hybrid organosilica glass (SiCOH) with CH₂ substituted for one in four bridging oxygens (simulation cell Si₃₂C₁₆O₄₈H₃₂), one H2 molecule
functional: r2SCAN on r2SCAN+rVV10 geometries
remark: not checked against measurements; the glass is a bond-switching model
insertion energy at the most favorable site (from the gas phase, negative when bound, median across 5 cells): -0.04 eV

ordinary-density a-SiO₂ constructed with a bond-switching algorithm, one Ne atom
functional: r2SCAN on r2SCAN+rVV10 geometries
remark: not checked against measurements; the glass is a bond-switching model
insertion energy at the most favorable site (from the gas phase, negative when bound, median across 5 cells): -0.07 eV

amorphous SiOCN network in which 11% of the atoms are hydrogen (simulation cell Si₄₀O₄₀N₁₈C₁₀H₁₄), one CO2 molecule
functional: r2SCAN on r2SCAN+rVV10 geometries
remark: not checked against measurements; the glass is a bond-switching model; for the intact gas, which may also react with the glass
insertion energy at the most favorable site (from the gas phase, negative when bound, median across 5 cells): -0.23 eV

porous carbon-doped oxide (SiCOH) with a methyl-to-silicon ratio of 2:3 (Si₂₇C₁₈O₄₅H₅₄ supercell), one NH3 molecule
functional: r2SCAN on r2SCAN+rVV10 geometries
remark: not checked against measurements; the glass is a bond-switching model
insertion energy at the most favorable site (from the gas phase, negative when bound, median across 5 cells): -0.22 eV

a-Si:H (10% H, H₁₂Si₁₀₈ cell), one triplet O2 molecule
functional: r2SCAN+rVV10
remark: not checked against measurements; a learned potential made the glass; the search can miss sites where the gas takes an electron or reacts; for the intact gas, which may also react with the glass; in some cells the gas is partly an ion, which semilocal DFT favours, or some of the gas's spin passes to the glass, or another electronic state may be lower
insertion energy at the most favorable site (from the gas phase, negative when bound, median across 5 cells): -0.15 eV
zero-point-corrected solution energy at the lowest-energy site (gas-phase reference, negative when bound, median over 5 cells): -0.14 eV

borophosphosilicate glass with three B and two P to 14 Si (modelled as Si28B6P4O75), one triplet O2 molecule
functional: PBE0-D3(BJ) on r2SCAN+rVV10 geometries
remark: not checked against measurements; the glass is a bond-switching model; the search can miss sites where the gas takes an electron or reacts
insertion energy at the most favorable site (from the gas phase, negative when bound, median across 5 cells): -0.17 eV

H-free a-SiO_xC_y with 9 at.% C (cell composition Si₄₂C₁₀O₆₄), one CO2 molecule
functional: r2SCAN on r2SCAN+rVV10 geometries
remark: not checked against measurements; the glass is a bond-switching model; for the intact gas, which may also react with the glass
insertion energy at the most favorable site (from the gas phase, negative when bound, median across 5 cells): -0.23 eV

amorphous SiC:H with a hydrogen content of 42 at.% (simulation cell Si₄₀C₄₄H₆₀), one H2O molecule
functional: r2SCAN on r2SCAN+rVV10 geometries
remark: not checked against measurements; the glass is a bond-switching model
insertion energy at the most favorable site (from the gas phase, negative when bound, median across 5 cells): -0.25 eV

amorphous C₉₆H₅₄ (a-C:H, [H] = 36 at.%), one HCl molecule
functional: rev-vdW-DF2 on r2SCAN+rVV10 geometries
remark: not checked against measurements; the glass is a bond-switching model; for the intact gas, which may also react with the glass
insertion energy at the most favorable site (from the gas phase, negative when bound, median across 5 cells): -0.46 eV